At the rev-vdW-DF2 level, TiCl4 on unpassivated, bare Ru(10-10) (coverage 1.09 per nm², intact) shows a shortest bond from adsorbate Ti to surface Ru of 2.54 Å.